{"formula": "junction between In0.9375Ga0.0625As and In0.25Al0.75As0.25Sb0.75 (substrate: In0.875Al0.125As(001))", "xc": "HSE06 + SOC", "conduction band offset of In0.25Al0.75As0.25Sb0.75 with respect to In0.9375Ga0.0625As [eV]": 1.34, "valence band offset of In0.9375Ga0.0625As with respect to In0.25Al0.75As0.25Sb0.75 [eV]": -0.266, "theoretical E_g(In0.9375Ga0.0625As) [eV]": 0.322, "theoretical E_g(In0.25Al0.75As0.25Sb0.75) [eV]": 1.40}
{"formula": "junction between GaAs0.25Sb0.75 and In0.0625Al0.9375As (substrate: In0.297Ga0.703As(110))", "xc": "HSE06 + SOC", "conduction band offset of In0.0625Al0.9375As with respect to GaAs0.25Sb0.75 [eV]": 0.126, "valence band offset of GaAs0.25Sb0.75 with respect to In0.0625Al0.9375As [eV]": 1.33, "theoretical E_g(GaAs0.25Sb0.75) [eV]": 0.465, "theoretical E_g(In0.0625Al0.9375As) [eV]": 1.92}
{"formula": "junction between BiInO3 and AgTaO3 (substrate: NdScO3(001))", "xc": "a dielectric-dependent hybrid + SOC", "remark": "this method failed a lab check: barrier for electrons", "conduction band offset of AgTaO3 with respect to BiInO3 [eV]": -0.390}
{"formula": "junction between β-Al0.25In0.25Ga1.5O3 and β-Al1.5In0.25Ga0.25O3 (substrate: β-Al0.5In0.25Ga1.25O3(−201))", "xc": "a dielectric-dependent hybrid + SOC", "conduction band offset of β-Al1.5In0.25Ga0.25O3 with respect to β-Al0.25In0.25Ga1.5O3 [eV]": 0.870, "theoretical E_g(β-Al0.25In0.25Ga1.5O3) [eV]": 5.00, "theoretical E_g(β-Al1.5In0.25Ga0.25O3) [eV]": 6.18}
{"formula": "junction between K0.5Na0.5SbO3 and AgTaO3 (substrate: KTaO3(001))", "xc": "a dielectric-dependent hybrid + SOC", "remark": "this method failed a lab check: barrier for electrons", "conduction band offset of AgTaO3 with respect to K0.5Na0.5SbO3 [eV]": 2.18}
{"formula": "junction between InAs0.375P0.625 and Si0.125Ge0.75Sn0.125 (substrate: In0.5Ga0.5As(110))", "xc": "HSE06 + SOC", "remark": "this method failed a lab check: barrier for electrons", "conduction band offset of Si0.125Ge0.75Sn0.125 with respect to InAs0.375P0.625 [eV]": -0.113}
{"formula": "junction between In0.5Ga0.5As and Al0.75Ga0.25As0.25Sb0.75 (substrate: InP(001))", "xc": "HSE06 + SOC", "conduction band offset of Al0.75Ga0.25As0.25Sb0.75 with respect to In0.5Ga0.5As [eV]": 0.897, "valence band offset of In0.5Ga0.5As with respect to Al0.75Ga0.25As0.25Sb0.75 [eV]": -0.312, "theoretical E_g(In0.5Ga0.5As) [eV]": 0.652, "theoretical E_g(Al0.75Ga0.25As0.25Sb0.75) [eV]": 1.24}
{"formula": "junction between In0.9375Ga0.0625As and In0.5Al0.5As0.9375Sb0.0625 (substrate: GaSb(001))", "xc": "HSE06 + SOC", "conduction band offset of In0.5Al0.5As0.9375Sb0.0625 with respect to In0.9375Ga0.0625As [eV]": 0.588, "valence band offset of In0.9375Ga0.0625As with respect to In0.5Al0.5As0.9375Sb0.0625 [eV]": 0.0562, "theoretical E_g(In0.9375Ga0.0625As) [eV]": 0.241, "theoretical E_g(In0.5Al0.5As0.9375Sb0.0625) [eV]": 0.884}
{"formula": "Ge0.9375Sn0.0625/Si0.78125Ge0.21875 on Si0.5Ge0.5(001)", "xc": "HSE06 + SOC", "conduction band offset of Si0.78125Ge0.21875 with respect to Ge0.9375Sn0.0625 [eV]": -0.426, "valence band offset of Ge0.9375Sn0.0625 with respect to Si0.78125Ge0.21875 [eV]": 0.818, "theoretical E_g(Ge0.9375Sn0.0625) [eV]": 0.479, "theoretical E_g(Si0.78125Ge0.21875) [eV]": 0.870}
{"formula": "junction between InAs and Al0.625Ga0.375As0.1875Sb0.8125 (substrate: Al0.625Ga0.375As0.1875Sb0.8125(001))", "xc": "HSE06 + SOC", "conduction band offset of Al0.625Ga0.375As0.1875Sb0.8125 with respect to InAs [eV]": 1.36, "valence band offset of InAs with respect to Al0.625Ga0.375As0.1875Sb0.8125 [eV]": -0.267, "theoretical E_g(InAs) [eV]": 0.305, "theoretical E_g(Al0.625Ga0.375As0.1875Sb0.8125) [eV]": 1.40}
{"formula": "junction between In0.625Ga0.375As and In0.4375Al0.3125Ga0.25As0.3125P0.6875 (substrate: InP(001))", "xc": "HSE06 + SOC", "conduction band offset of In0.4375Al0.3125Ga0.25As0.3125P0.6875 with respect to In0.625Ga0.375As [eV]": 0.704, "valence band offset of In0.625Ga0.375As with respect to In0.4375Al0.3125Ga0.25As0.3125P0.6875 [eV]": 0.321, "theoretical E_g(In0.625Ga0.375As) [eV]": 0.536, "theoretical E_g(In0.4375Al0.3125Ga0.25As0.3125P0.6875) [eV]": 1.56}
{"formula": "CaSnO3/PbTiO3 on Y0.5Bi0.5ScO3(001)", "xc": "a dielectric-dependent hybrid + SOC", "remark": "this method failed a lab check: barrier for electrons", "conduction band offset of PbTiO3 with respect to CaSnO3 [eV]": -0.595}
{"formula": "NaTa0.25Sb0.75O3/PbTiO3 on NdGaO3(001)", "xc": "a dielectric-dependent hybrid + SOC", "remark": "this method failed a lab check: barrier for electrons", "conduction band offset of PbTiO3 with respect to NaTa0.25Sb0.75O3 [eV]": -0.205}
{"formula": "junction between Zn0.25Cd0.75Se and MgSe (substrate: InP(001))", "xc": "HSE06 + SOC", "conduction band offset of MgSe with respect to Zn0.25Cd0.75Se [eV]": 1.12, "valence band offset of Zn0.25Cd0.75Se with respect to MgSe [eV]": 0.900, "theoretical E_g(Zn0.25Cd0.75Se) [eV]": 1.51, "theoretical E_g(MgSe) [eV]": 3.52}
{"formula": "GaP0.375Sb0.625/AlP on GaAs0.98P0.02(110)", "xc": "HSE06 + SOC", "conduction band offset of AlP with respect to GaP0.375Sb0.625 [eV]": -0.141, "valence band offset of GaP0.375Sb0.625 with respect to AlP [eV]": 1.58, "theoretical E_g(GaP0.375Sb0.625) [eV]": 0.612, "theoretical E_g(AlP) [eV]": 2.05}
{"formula": "BiAlO3/NaSbO3 on NaSbO3(001)", "xc": "a dielectric-dependent hybrid + SOC", "remark": "this method failed a lab check: barrier for electrons", "conduction band offset of NaSbO3 with respect to BiAlO3 [eV]": -0.592}